Simulation summary

According to DFT (PBEsol), ordered Ge0.25Si0.75O2 (P2/m) (+3% uniaxial strain along [100], other dimensions held) has a σ (uniaxial, tension positive) of 10.67 GPa.
According to DFT (PBE), a sheet of ordered InSe0.5S0.5 (-1% biaxial strain in its plane) has a lowest ω_opt(Γ) (< 0 if imaginary) of 39.80 cm^-1.
According to DFT (LDA), Zr3GeO8 (Amm2) has a calculated minimum direct energy gap of 2.694 eV.
According to DFT (PBE), NbVN2 (Pmm2) has a cell volume per atom of 9.8 Å^3/atom.
At the DFT (PBE) level, AuCu2AsSe3S (Cm) (-3% uniaxial strain along [001]) shows a cell parameter a of 8.273 angstrom, a length of lattice vector b of 8.061 angstrom, a c of 5.406 angstrom, a theoretical density of 6.155 g/cm3, an avg. NN distance rNN of 2.370 angstrom and a shortest center-to-vertex distance in the S coordination polyhedron of 2.296 angstrom.
At the DFT (r2SCAN) level, MgAlCH (P4/mmm) (+0.75% uniaxial strain along [110]) shows a density of states within about 0.2 eV of the Fermi energy of 0.066 states/eV per atom, an E_strain of 0.238 meV/atom and a σ (uniaxial, tension positive) of 1.082 GPa.
At the WC level, ordered Sc0.8In0.2N (Immm) (+3% biaxial strain in the (001) plane, other dimensions held) shows a calculated minimum direct energy gap of 0.853 eV.
At the DFT (LDA) level, MnSnH3 (Cmcm) (remark: doubtful: it relaxed to a cell whose proportions differ from the given one's by over 8%) shows a density of states within about 0.2 eV of the Fermi energy of 0.263 states/eV per atom.